hydroxylated α-cristobalite SiO₂(101) (4.9 OH/nm², single silanols), etch step (*O)3Si(SH) + HF(g) → (*O)2SiF(SH) + *OH (HF breaking the Si-O back bond), supercell cross-section 1.63 nm²; r²SCAN+rVV10 (remark: this method missed its lab check on barriers); ΔE‡ relative to the adsorbed reactants: 1.35 eV; TS energy relative to isolated reactants: 0.76 eV; reverse activation energy: 0.27 eV; overall energy barrier (largest rise from any state to a later one): 1.35 eV
Si(100)-(2×1):OH,H (one pair per dimer, OH confined to one side of the dimer row), reaction Mo(CO)6 → Mo(CO)5* + CO, simulation cell cross-section 1.18 nm²; HSE06-D3(BJ)//r²SCAN+rVV10 (remark: r2SCAN+rVV10 missed its lab check on barriers); transition-state energy relative to the adsorbed state: 1.36 eV; E_TS relative to the separated reactants: 0.79 eV